{"compound": "SrTa2O6", "space_group": "P-31m", "system": "-1.2% biaxial strain parallel to (10-10)", "method": "MS0", "energy relative to the unstrained cell [meV/atom]": 2.446, "mean in-plane stress, positive in tension [GPa]": -1.987}
{"compound": "MoNiCuAl", "space_group": "P4mm", "system": "+2% biaxial strain in the (100) plane", "method": "PET-OMat-S (machine-learned potential)", "energy relative to the unstrained cell [meV/atom]": 6.486, "mean in-plane stress, positive in tension [GPa]": 4.056}
{"compound": "GeBi2Se4", "space_group": "R-3m", "system": "-1.6% biaxial strain parallel to (0001)", "method": "PET-OMat-S (machine-learned potential)", "energy relative to the unstrained cell [meV/atom]": 2.405, "mean in-plane stress, positive in tension [GPa]": -0.947}
{"compound": "AuIn2", "space_group": "Pnma", "system": "-1% biaxial strain parallel to (001)", "method": "PET-MAD-S 1.6 (machine-learned potential)", "energy relative to the unstrained cell [meV/atom]": 0.962, "mean in-plane stress, positive in tension [GPa]": -0.678}
{"compound": "Sr2MgPd4Sb3", "space_group": "P-4m2", "system": "+1.2% biaxial strain parallel to (100)", "method": "DFT (PBEsol)", "remark": "doubtful", "energy relative to the unstrained cell [meV/atom]": 2.917}
{"compound": "Sc2OS2", "space_group": "P4/nmm", "system": "+3.6% biaxial strain in the (001) plane", "method": "SevenNet-0 (machine-learned potential)", "energy relative to the unstrained cell [meV/atom]": 24.33, "mean in-plane stress, positive in tension [GPa]": 5.870}
{"compound": "Pd2AlSn", "space_group": "P21/c", "system": "under uniaxial strain of -2.4% in the [001] direction", "method": "DFT (PBEsol)", "remark": "doubtful", "energy relative to the unstrained cell [meV/atom]": 3.058}
{"compound": "Zn4P6N12S", "space_group": "I-43m", "system": "under uniaxial strain of -1.5% in the [111] direction", "method": "PET-OMAD-S+D3(BJ) (machine-learned potential)", "energy relative to the unstrained cell [meV/atom]": 1.986, "uniaxial stress, positive in tension [GPa]": -3.556}
{"compound": "ordered ZnGeP0.5As1.5", "space_group": "P1", "system": "under uniaxial strain of +1% in the [100] direction", "method": "r2SCAN meta-GGA", "energy relative to the unstrained cell [meV/atom]": 0.749, "uniaxial stress, positive in tension [GPa]": 1.125}
{"compound": "VCo6Ge", "space_group": "P4/mmm", "system": "(001) biaxial strain, ε_∥ = -1.5%, ε_⊥ = 0", "method": "PET-OMat-S (machine-learned potential)", "energy relative to the unstrained cell [meV/atom]": 5.917, "mean in-plane stress, positive in tension [GPa]": -5.879}
{"compound": "Hg3SSe2", "space_group": "P3m1", "system": "uniaxially strained by +2% along [0001], zero transverse strain", "method": "r2SCAN meta-GGA", "energy relative to the unstrained cell [meV/atom]": 2.873, "uniaxial stress, positive in tension [GPa]": 1.641}
{"compound": "rhombohedral KNbO3", "space_group": "R3m", "system": "+1.5% shear, axes [11-20] and [1-100]", "method": "DFT-LDA", "energy relative to the unstrained cell [meV/atom]": 0.763, "shear stress [GPa]": 1.264}